Crystal  Space group  Method  Remark  Result
CuRh  R-3m, no. 166  r2SCAN  -  mean Bader atomic volume of rhodium 14.6 Å^3; mean Bader atomic volume of copper 11.0 Å^3
TlSbBr4  C2/c  r2SCAN+rVV10  -  electron effective mass in a direction tilted 15 degrees from the perpendicular to the ab plane 0.50 mₑ; electron effective mass along the b axis 0.61 mₑ; electron effective mass along a direction 15° from [100] 3.0 mₑ
O6Sr2TeZn  C2/m, no. 12  r2SCAN shifted to the HSE06 gap  -  n(0) 1.93; high-frequency dielectric constant 3.71; real part of the complex refractive index at 589 nm 1.96; long-wavelength Δn 0.014; optical anisotropy Δn (589 nm) 0.015; Abbe's number 35
LaPdRhSbSn  P4/nmm, no. 129  r2SCAN  -  per-atom electron population of the occupied Pd(4d) states 9.3; centre of gravity of the occupied Pd 4d states with respect to the Fermi energy -3.60 eV; per-atom electron population of the occupied Sn(5s) states 1.4; centre of gravity of the occupied Sn 5s states with respect to the Fermi energy -7.73 eV; per-atom electron population of the occupied Sn(5p) states 2.7; centre of gravity of the occupied Sn 5p states with respect to the Fermi energy -3.17 eV
Mn6PtRh  P4/mmm, no. 123  r2SCAN  -  density of states at the Fermi energy 0.38 per eV per atom
Pd3Au3Ga2  P-62m  r2SCAN  -  mean Bader atomic volume of palladium 15.9 Å^3; mean Bader atomic volume of gold 18.6 Å^3; mean Bader atomic volume of gallium 11.6 Å^3
Ni6Zn2Zr3  Im-3m, no. 229  r2SCAN  -  stiffness coefficient c11 222 GPa; stiffness coefficient c12 118 GPa; stiffness coefficient c44 93.6 GPa
Cu3Y2Zn2  C2/m, no. 12  r2SCAN  -  bulk modulus 84 GPa
C14H12Cl2Cu2N6  C2/c, no. 15  r2SCAN+rVV10  -  electron effective mass m_e* at 14° from c 2.4 mₑ; m_n* at 14° to the bc-plane normal 3.5 mₑ
Ba2Mn3As2O2  I4/mmm  r2SCAN  -  bulk modulus 64 GPa
Hf5TaSi4  P4/m  r2SCAN  metallic, and in good metals electrons carry most of the heat  K/G 1.44; longitudinal sound velocity v_L 5.26 km/s; transverse elastic wave velocity v_t 3.16 km/s; average speed of sound 3.50 km/s; T_D 401 K; minimal lattice thermal conductivity (k_min) 0.96 W/mK
SnZr2  P4/nmm, no. 129  r2SCAN  -  EFG tensor eigenvalue V_zz for Sn -3.63 ×10²¹ V/m²; tin electric field gradient (EFG) asymmetry parameter 0.19
Eu5Ru2O12  C2/m  r2SCAN  -  valence-band separation E_v1 − E_v2 within the VBM spin channel 0.06 eV
N6Sc3TaTi2  C2/m, no. 12  r2SCAN  -  avg. Bader charge (Sc) 1.77 e; avg. Bader charge (Ti) 1.85 e; avg. Bader charge (Ta) 2.25 e; avg. Bader charge (N) -1.88 e
LiPdSr  P4/nmm, no. 129  r2SCAN  -  first-neighbor distance r(Li–Pd) 2.76 Å; first-neighbor distance r(Sr–Pd) 3.14 Å
Co2MnNa2O6  C2/m, no. 12  r2SCAN+U  -  Mn magnetic moment 2.66 Bohr magnetons